First-principles data

| Crystal | Symmetry | System | Method | Remark | Result |
|---|---|---|---|---|---|
| tetragonal Mg2HgZnSe4(100) slab | I-42m, #121 | 8.9 Å thin film | GGA-PBEsol | - | conduction band minimum below the vacuum level 4.48 eV |
| monoclinic Pb4Sn3Se7 | C2/m, #12 | In-for-Pb substitution (In_Pb) (site 2 of 2), substituted fraction x = 1/12 | r2SCAN meta-GGA | - | cell length a 7.464 Å; b 4.317 Å; lattice parameter c 24.71 Å; per-atom volume change ΔV/V0 -0.792 % |
| tetragonal Ca2AgIn5 | I4/mmm, #139 | neutral vacant In site (Va_In) (next to 4 Ca and 8 In), 32-atom cell, μi = μi(pure element) | HSE06 hybrid DFT | doubtful: it includes the strain energy of another functional's geometry | ΔEf 0.84 eV |
| Cd2Zn5S5Se2 | R3m | Sb substituting for Se (next to 1 Cd and 3 Zn), 12.5% Sb | r2SCAN meta-GGA | doubtful: the moment doesn't fit the electron count, so bands are partly filled on this k-mesh | M_tot per cell 0.778 Bohr magnetons; largest local magnetic moment (spin contribution) 0.215 Bohr magnetons |
| orthorhombic ScAgSe2(001) slab | P212121, #19 | 19.6 Å thin film | HSE12s | doubtful: it includes the strain energy of another functional's geometry | specific surface energy 0.44 J/m² |
| tetragonal NaFeP(101) slab | P4/nmm, #129 | 9.8 Å thin film | WC | - | electronic density of states near the Fermi level (within about 0.2 eV) 0.612 states/eV per atom; largest local magnetic moment (spin contribution) 1.589 Bohr magnetons |
| orthorhombic La4SOSe4 | Amm2, #38 | - | SevenNet-l3i5+D3(BJ) (machine-learned potential) | - | Hill shear modulus 27.14 GPa; Hill Young's modulus EH 72.14 GPa; Γ-point frequency of the computational cell's topmost phonon branch 348.1 cm⁻¹; Hill-averaged Poisson ratio 0.329; longitudinal sound velocity vl (polycrystalline) 4.236 km s⁻¹; polycrystalline shear wave velocity 2.138 km s⁻¹ |
| YHBrI | P63mc | - | rVV10 | - | ΔEf -1.62 eV atom⁻¹ |
| tetragonal ZrRh5In4 | P4/mmm, #123 | - | PET-OMAD-S (machine-learned potential) | - | atomic volume 16.5 Å3/atom |
| cubic Ca3AlO | Pm-3m, #221 | Fe-for-Al substitution (Fe_Al), 12.5% Fe doping | GGA-PBEsol | doubtful: the run may have ended in a false, metastable or unconverged electronic or spin state | electronic density of states near the Fermi level (within about 0.4 eV) 0.632 states/eV per atom; spin polarisation near the Fermi level -20.67 %; M_tot per cell 1.307 Bohr magnetons; largest local magnetic moment (spin contribution) 2.559 Bohr magnetons |
| Cd2SSe | R3m | - | r2SCAN meta-GGA | - | atomic volume 27.1 Å3/atom |
| Cs2GeI4 | I4/mmm | neutral I vacancy (next to 2 Ge), 35-atom cell | HSE06 hybrid DFT | - | largest local magnetic moment (spin contribution) 0.145 Bohr magnetons |